First-principles data

* oxygen vacancy (V_O) in the vicinity of the HfO2/Si(001) interface, depth 6.5 Å in a-HfO2 from interface 1, top Si(001) face/HfO2, site bound to 3 Hf: HSE06 (remark: one site in one model; a lower structure may be missing; this method missed its lab check) Fermi energy relative to the Si VBM at which charge states +2 and +1 are equally stable 0.87 eV, separation of the Si conduction-band bottom from the +2/+1 charge-state transition level, E_CBM − ε 0.26 eV, +2/+1 trap level above the valence band edge of amorphous HfO2 3.26 eV, Ec − E(+2/+1), amorphous HfO2 2.29 eV
* unsaturated bond on a Si atom bonded to three other Si atoms, close to the interface of HfSiO4 on Si(001), top interface HfSiO4/Si(001), no. 1, 0.7 Å on the Si side: TASK (remark: one site in one model; one charge is only metastable; the same calculation in HSE06 failed its lab check) Fermi energy relative to the Si VBM at which charge states +1 and 0 are equally stable -0.21 eV
* interstitial H near the interface of SiO2 on Si(001) (model 3), 8.3 Å into the Si from interface 1, bonded to 2 Si at charge +1, bonded to 1 Si at charge -1: r2SCAN (remark: one site in one model; a metastable level in HSE06; the same calculation in HSE06 missed its lab check) Fermi energy relative to the Si VBM at which charge states +1 and 0 are equally stable 0.57 eV, Fermi energy relative to the Si VBM at which charge states 0 and -1 are equally stable 0.52 eV
* O vacancy near an interface of the Hf0.5Zr0.5O2/SiO2/Si(001) stack, 2.3 Å into the amorphous SiO2 from interface 3, the second interface of SiO2 with Hf0.5Zr0.5O2, at a site bonded to 2 Si: r2SCAN (remark: one site in one model; one charge is only metastable; not converged with the cell's size; the same calculation in HSE06 missed its lab check) Fermi energy relative to the Si VBM at which charge states +1 and 0 are equally stable -1.25 eV
* nitrogen vacancy (V_N) in the vicinity of the Si3N4/Si(001) interface, z = 0.3 Å into a-Si3N4 (z = 0 at interface 1), bonding neighbors: 3 Si: TASK (remark: one site in one model; the carrier is trapped on other atoms nearby; the defect moves or rebonds away from this site; not converged with the cell's size; the same calculation in HSE06 missed its lab check) Fermi energy relative to the Si VBM at which charge states 0 and -1 are equally stable 0.38 eV
* nitrogen vacancy (V_N) in the vicinity of the Si4O5N2/Si(001) interface, z = 4.1 Å into a-Si4O5N2 (z = 0 at interface 1), bonding neighbors: 3 Si: HISS (remark: one site in one model; a metastable level in HSE06; the defect moves or rebonds away from this site; includes a wider rearrangement of the stack; the same calculation in HSE06 missed its lab check) Fermi energy relative to the Si VBM at which charge states +1 and 0 are equally stable 1.17 eV